DFT results

formula, symmetry, system, theory, remark, surface energy [J/m²]
Mg₃Ga, No. 166, "(101̄1) slab, 10.4 Å slab", DFT-PBEsol, "doubtful: the cells may differ in a second way, such as a distortion that only some of them made, so their differences needn't come from the stated change", 0.7
Zr₂VN₂, No. 12, "(110) slab, 16.4 Å slab", r2SCAN+SOC, doubtful: it includes the strain energy of another functional's geometry, 2.7
Cr3Ru, P4/mmm, "(110) surface, 4.0 Å film", SevenNet-l3i5 (machine-learned potential), -, 2.4
Ru₂RhCo₃, No. 156, "(112̄0) slab, 7.9 Å slab", DFT-PBEsol, -, 3.0
Ag₂Al, No. 15, "(100) slab, 10.6 Å slab", EAM (force field), -, 1.1
Mn4Co3Ni, I4/mmm, "(100) surface, 6.0 Å film", DFT-r2SCAN, -, 2.4
SrMn₂F₆, No. 12, "(010) slab, 6.1 Å slab", CHGNet 0.3.0 (machine-learned potential), not the ground state, 0.3
CaCuAl, I4/mmm, "(100) surface, 8.6 Å film", DFT-PBEsol, -, 1.0
Ta2MoN3, P-6m2, "(11-20) surface, 5.8 Å film", PET-OMat-S (machine-learned potential), -, 2.1
BaAg₂GeS₄, No. 23, "(010) slab, 10.3 Å slab", PET-OMat-S (machine-learned potential), -, 0.2
CaBiO₂Cl, No. 11, "(001) slab, 14.9 Å slab", DFT-PBEsol, -, 0.7
K₂CuIrH₆, No. 164, "(112̄0) slab, 5.6 Å slab", DFT-PBEsol, -, 0.3
BaSrCuGe, No. 160, "(112̄0) slab, 4.3 Å slab", PET-OMAD-S (machine-learned potential), -, 0.6
ordered GaP₀.₂Sb₀.₈, No. 44, "(100) slab, 8.5 Å slab", DFT (LDA), doubtful: it includes the strain energy of another functional's geometry, 0.7
CoNi2Au3Sn6, C2/m, "(100) surface, 12.7 Å film", r2SCAN+rVV10, doubtful: it includes the strain energy of another functional's geometry, 1.4
CaScAuTe₃, No. 11, "(001) slab, 9.6 Å slab", DFT-HSE06, doubtful: it includes the strain energy of another functional's geometry, 0.2